Calculated properties

Calculations on an O atom (bonded to 1 In and 2 Ga; 2.68 Å from the defect) at an O vacancy with one H 3.0 Å away (charge -1; as H on metal; the missing O was bonded to 2 Ga and 1 Zn; the metals nearest to the vacant site are Zn at 1.8 Å, In at 2.0 Å, In at 2.5 Å, Ga at 3.3 Å and Ga at 3.5 Å) in a-In–Ga–Zn–O with cation ratio In:Ga:Zn = 2:3:1 with r2SCAN meta-GGA (remark: such values missed their lab check; a learned potential made the glass; metals trap two of the electrons, and in HSE06 such forms are almost never as stable as charge +1; includes a lasting rearrangement of the glass) yield a ¹⁷O C_Q of 5.26 MHz and an asymmetry parameter η of the electric field gradient tensor of 0.74.
With harmonic transition-state theory on RPBE//rev-vdW-DF2, we obtain for the elementary step AlH3(N(CH3)3)(ads) → AlH3(ads) + N(CH3)3(ads) on Rh(111) bearing a F precoverage of 9.9 nm⁻² (simulation cell of 1.01 nm² in the surface plane) (remark: an adsorbed state may be short-lived; it may split as it lands; may be too fast, as any rise to the separated fragments isn't counted) a log10 of the rate constant of the forward reaction in s⁻¹ at 200 °C of -7.8, a log10 of the rate constant of the forward reaction in s⁻¹ at 300 °C of -4.0 and a log10 of the rate constant of the forward reaction in s⁻¹ at 400 °C of -1.3.
With RPBE at r2SCAN's lattice, we obtain for the Hf_Ga–O_i pair in beta-gallia (charge +1, at a 6-fold site of Ga and a 3-fold site of O, C1 symmetry, atom: the defect's O, with 1 O, 1 Ga and 1 Hf as neighbours) an ωE (stiffest axis, all other atoms clamped) of 513 cm-1.
Calculations on randomly distributed Al vacancies in ruthenium monoaluminide (RuAl) (space group Pm-3m) (11.8 per 100 lattice sites, i.e. 24% of the Al sublattice, ferromagnetic initialization) with DFT (PBEsol) (remark: relaxed without spin) yield a calculated density of 8.14 g/cm3 and a ΔV/V0 vs. the defect-free crystal with equal site count (uncertainty ≥ 0.5 percentage points) of -5.9 %.
With HSE06 (relaxed in HSE06), we obtain for interstitial H in amorphous Sn-Zn oxide (Sn:Zn = 1:1) (155-atom sample no. 5, Fermi level at the conduction band minimum, against ½H2) (remark: a learned potential made the glass; not checked against measurements) a formation energy E^f[X^q] of the lowest-energy site, q = +1 of -1.09 eV and a minimum E_form over sites (q = -1, non-hydride structures omitted at q = -1) of 0.74 eV.
Calculations on CNH(ads) → CN(ads) + H(ads) on NiSi(111) with mixed Ni/Si termination with harmonic transition-state theory on RPBE//rev-vdW-DF2 yield a 300 °C reverse rate constant per site at unit coverages, log10(k/s⁻¹) of 1.8.
Calculations on the splitting of the Si–N linkage of Si(NH2)F2-NHSiH3 (a molecular model of silicon nitride) by a pair of HF molecules in aqueous media (associative reaction path, 1 M etchant as a preformed complex, 3 added explicit waters) with ωB97M-V/SMD//B3LYP-D4 (remark: this method missed its lab check; in ωB97M-V/SMD it lies below a neighboring minimum, so is no barrier from that side) yield a Gibbs free energy change at 25 °C from the separated reactants to the third transition state (2 H transfers) of -50.6 kJ/mol.
Calculations on an extra Ga atom in silicon-rich hydrogenated amorphous silicon nitride (SiN:H) with 13% H (charge 0, mean over cells' lowest sites) with HSE06 on r2SCAN geometries (remark: not checked against measurements; the glass is a bond-switching model) yield a solution energy relative to an isolated Ga atom of -0.73 eV.